Simulation summary

Within r²SCAN+rVV10, a N substitutional on P in In<sub>6</sub>PAs<sub>2</sub>Sb<sub>3</sub> (P3m1) (on 1 of 4 sublattice sites) is found to have a substitution energy of 2.03 eV. A (110) thin film of Mg<sub>3</sub>CaSr<sub>2</sub> (around 9 Å in thickness, indices relative to the ordered structure's axes) was studied in optB86b-vdW, where its density of states within about 0.2 eV of the Fermi level equals 1.028 states/eV per atom. BiRu<sub>2</sub>Sc (Fm-3m) was studied in PET-MAD-S 1.6 (machine-learned potential), where its shear modulus (Hill average) equals 93.65 GPa, its Young's modulus (Hill average) equals 235.0 GPa, its elastic constant C11 equals 335.2 GPa, its elastic constant C12 equals 71.84 GPa, its elastic constant C44 equals 74.35 GPa and its Poisson's ratio (Hill average) equals 0.255. SnHf<sub>2</sub>S<sub>5</sub>Se (Cm) was studied in HSE06+D3, where its theoretical band gap equals 1.48 eV. An Al substitutional on Ge (site 2 of 3) in ordered Sn<sub>0.125</sub>Ge<sub>0.75</sub>Si<sub>0.125</sub> (I-4) (on 1 of 24 sublattice sites) was studied in SevenNet-l3i5 (machine-learned potential), where its substitution energy equals 0.14 eV. Within PBEsol, Sn<sub>6</sub>Au<sub>5</sub>PtSb<sub>6</sub> (R3) (close dopant pair) (remark: doubtful: the reference from which the result counts may be unsound) is found to have an interaction energy of the pair (negative for attraction) of 0.056 eV. A neutral missing Zn atom (site 5 of 5) in Zn<sub>8</sub>S<sub>4</sub>Se<sub>3</sub>Te (Pmm2) (32-site supercell) was studied in r2SCAN, where its mean outward shift of the defect site's first shell of neighbours equals -0.021 Å and its largest shift of a host atom equals 0.093 Å. Within HSE06, Al substituting for Ni (8-fold site) in Hf2IrNi3Si4 (P-4m2) (1 in 12) is found to have a substitution energy of 0.88 eV. Within HSE06, the (010) surface of NiSn2 (Pnma) (6.0 Å film) (remark: doubtful) is found to have a density of states within about 0.2 eV of the Fermi level of 0.452 states/eV per atom. a (11-20)-oriented Ni<sub>2</sub>FeMn surface (R3m) (6.1 Å thick film) was studied in HSE06 (remark: doubtful: the result may owe much to the strain of another method's geometry), where its work function equals 3.90 eV. a (010)-oriented Ni<sub>4</sub>PtFe<sub>2</sub> surface (Cm) (5.1 Å thick film) was studied in PET-OMat-S (machine-learned potential), where its surface energy equals 2.24 J/m². a (10-10)-oriented AlZn<sub>2</sub>Y<sub>3</sub>Mg<sub>3</sub> surface (P-62m) (13.1 Å thick film) was studied in r²SCAN+SOC (remark: doubtful: it includes the strain energy of another functional's geometry), where its surface energy equals 1.32 J/m². rock-salt InP (Fm-3m) was studied in r2SCAN, where its lattice constant a equals 5.496 Å. A neutral missing Ta atom in WTaS<sub>4</sub> (R3m) (24-site supercell) was studied in r²SCAN+D3(BJ), where its density of states within about 0.4 eV of the Fermi level equals 0.280 states/eV per atom. Within HSE12s, a Mn substitutional on Sn in SnFe<sub>3</sub> (P6<sub>3</sub>/mmc) (on 1 of 6 sublattice sites) is found to have a density of states within about 0.4 eV of the Fermi level of 0.283 states/eV per atom and a spin polarisation near the Fermi level of -24.81 %. VHgO<sub>3</sub> (P-1) was studied in r²SCAN+rVV10, where its theoretical band gap equals 2.11 eV.